Formula  Case  Theory  Remark  log₁₀ of the forward reaction rate (s⁻¹) including zero-point energy at 125 °C  log₁₀ of the forward reaction rate (s⁻¹) including zero-point energy at 400 °C  log10 k_r (s⁻¹, ZPE-corrected, T = 125 °C)  log10 k_r (s⁻¹, ZPE-corrected, T = 400 °C)
As_2O≡Ga• centre near the interface of Al2O3 on Ga-terminated GaAs(001)  0.8 Å into the GaAs from interface 1, the upper cation-terminated (001) face of GaAs against Al2O3, total charge 0, reaction: Ga-H → bare Ga + H in a nearby bond  r2SCAN + transition-state theory with a kT/h prefactor  one path at one site in one model; the bonds that change differ from those named; a higher saddle may be missing; not checked against measurements  -13.9  -2.7  4.6  8.2